At the transition-state theory on r2SCAN+rVV10 level, one He atom on free-standing monolayer 1H-MoSe2 with O in place of one Se of the upper face (remark: not checked against measurements; rough, by a factor of ten or more; no tunnelling) shows a log10 of the permeation rate per pore in s⁻¹ from the gas at 1 bar and 25 °C of -74.7, a log10 of the pre-exponential factor in s⁻¹ for permeation per pore from the gas at 1 bar and 25 °C of 5.8, a log10 of the permeation rate per pore in s⁻¹ from the gas at 1 bar and 400 °C of -29.3 and a log10 of the pre-exponential factor in s⁻¹ for permeation per pore from the gas at 1 bar and 400 °C of 6.3.